| Compound | Space group | Method | Result |
|---|---|---|---|
| AuBa2Rh3Sn4 | P-4m2 | r2SCAN meta-GGA | plasma frequency 3.80 eV; rms Fermi velocity 4.59 ×10⁵ m/s; resistivity times mean free path 16.5 ×10⁻¹⁶ Ω m²; lowest plasma frequency 2.13 eV; highest plasma frequency 4.41 eV; resistivity times mean free path along best axis 12.4 ×10⁻¹⁶ Ω m² |
| Ti2Pd2InGa | P-6m2 | r2SCAN meta-GGA | plasma frequency 2.64 eV; rms Fermi velocity 2.75 ×10⁵ m/s; resistivity times mean free path 21.2 ×10⁻¹⁶ Ω m²; lowest plasma frequency 2.61 eV; highest plasma frequency 2.66 eV; resistivity times mean free path along best axis 20.1 ×10⁻¹⁶ Ω m² |
| YbHfRh2 | P4/mmm | r2SCAN meta-GGA | plasma frequency 3.77 eV; rms Fermi velocity 2.56 ×10⁵ m/s; resistivity times mean free path 14.9 ×10⁻¹⁶ Ω m²; lowest plasma frequency 3.52 eV; highest plasma frequency 4.24 eV; resistivity times mean free path along best axis 12.7 ×10⁻¹⁶ Ω m² |
| Ag2Te3 | R-3m | r²SCAN+rVV10 | plasma frequency 5.80 eV; rms Fermi velocity 7.91 ×10⁵ m/s; resistivity times mean free path 12.1 ×10⁻¹⁶ Ω m²; lowest plasma frequency 5.76 eV; highest plasma frequency 5.89 eV; resistivity times mean free path along best axis 11.7 ×10⁻¹⁶ Ω m² |
| S3Zr2 | R-3 | r2SCAN meta-GGA | plasma frequency 2.92 eV; rms Fermi velocity 4.23 ×10⁵ m/s; resistivity times mean free path 25.1 ×10⁻¹⁶ Ω m²; lowest plasma frequency 1.47 eV; highest plasma frequency 3.42 eV; resistivity times mean free path along best axis 18.4 ×10⁻¹⁶ Ω m² |
| CoPd9Pt2 | P4/mmm | r2SCAN meta-GGA | plasma frequency 5.19 eV; rms Fermi velocity 3.78 ×10⁵ m/s; resistivity times mean free path 9.14 ×10⁻¹⁶ Ω m²; lowest plasma frequency 4.63 eV; highest plasma frequency 5.45 eV; resistivity times mean free path along best axis 8.20 ×10⁻¹⁶ Ω m² |
| Ca5O6Yb | C2/m | r2SCAN meta-GGA | plasma frequency 0.78 eV; rms Fermi velocity 1.43 ×10⁵ m/s; resistivity times mean free path 214 ×10⁻¹⁶ Ω m²; lowest plasma frequency 0.78 eV; highest plasma frequency 0.79 eV; resistivity times mean free path along best axis 208 ×10⁻¹⁶ Ω m² |
| Al4In9La11 | Cmmm | r2SCAN meta-GGA | plasma frequency 1.37 eV; rms Fermi velocity 1.96 ×10⁵ m/s; resistivity times mean free path 56.5 ×10⁻¹⁶ Ω m²; lowest plasma frequency 1.28 eV; highest plasma frequency 1.44 eV; resistivity times mean free path along best axis 53.0 ×10⁻¹⁶ Ω m² |
| NbPtGa2 | P4/mmm | r2SCAN meta-GGA | plasma frequency 5.15 eV; rms Fermi velocity 5.79 ×10⁵ m/s; resistivity times mean free path 11.5 ×10⁻¹⁶ Ω m²; lowest plasma frequency 4.82 eV; highest plasma frequency 5.31 eV; resistivity times mean free path along best axis 11.3 ×10⁻¹⁶ Ω m² |
| Ag3Ba2Bi4Sc | P-4m2 | r²SCAN+rVV10 | plasma frequency 3.50 eV; rms Fermi velocity 5.68 ×10⁵ m/s; resistivity times mean free path 31.5 ×10⁻¹⁶ Ω m²; lowest plasma frequency 0.92 eV; highest plasma frequency 4.24 eV; resistivity times mean free path along best axis 22.6 ×10⁻¹⁶ Ω m² |
| La4CuSn8 | Pmm2 | r2SCAN meta-GGA | plasma frequency 3.53 eV; rms Fermi velocity 5.54 ×10⁵ m/s; resistivity times mean free path 24.6 ×10⁻¹⁶ Ω m²; lowest plasma frequency 1.58 eV; highest plasma frequency 4.47 eV; resistivity times mean free path along best axis 15.8 ×10⁻¹⁶ Ω m² |
| CuPd5Pt2 | Immm | r2SCAN meta-GGA | plasma frequency 6.25 eV; rms Fermi velocity 3.90 ×10⁵ m/s; resistivity times mean free path 5.80 ×10⁻¹⁶ Ω m²; lowest plasma frequency 6.06 eV; highest plasma frequency 6.50 eV; resistivity times mean free path along best axis 5.57 ×10⁻¹⁶ Ω m² |
| AgInPd3Sr | P-6m2 | r2SCAN meta-GGA | plasma frequency 4.84 eV; rms Fermi velocity 7.50 ×10⁵ m/s; resistivity times mean free path 16.9 ×10⁻¹⁶ Ω m²; lowest plasma frequency 3.56 eV; highest plasma frequency 6.70 eV; resistivity times mean free path along best axis 10.0 ×10⁻¹⁶ Ω m² |
| Cd3Cs4F12Rb | Im-3m | r2SCAN meta-GGA | plasma frequency 0.56 eV; rms Fermi velocity 1.13 ×10⁵ m/s; resistivity times mean free path 202 ×10⁻¹⁶ Ω m²; spin polarisation of current -99 % |
| LaPt2Zn3 | C2/m | r2SCAN meta-GGA | plasma frequency 4.15 eV; rms Fermi velocity 5.61 ×10⁵ m/s; resistivity times mean free path 17.0 ×10⁻¹⁶ Ω m²; lowest plasma frequency 3.04 eV; highest plasma frequency 5.20 eV; resistivity times mean free path along best axis 11.0 ×10⁻¹⁶ Ω m² |
| Ga2MgPtSr | Imm2 | r2SCAN meta-GGA | plasma frequency 5.06 eV; rms Fermi velocity 6.17 ×10⁵ m/s; resistivity times mean free path 13.2 ×10⁻¹⁶ Ω m²; lowest plasma frequency 4.49 eV; highest plasma frequency 5.60 eV; resistivity times mean free path along best axis 12.4 ×10⁻¹⁶ Ω m² |